| Crystal | Symmetry | Functional | Calculated band gap with SOC [eV] |
|---|---|---|---|
| VRh4Pt | #65 | r2SCAN meta-GGA | 0.00 |